First-principles data

K5PS in P4/mmm
functional: rSCAN
calculated band-gap energy: 1.0 eV

orthorhombic Al₅N₂P₃ in Imm2
functional: evGW0@r2SCAN
calculated band-gap energy: 1.2 eV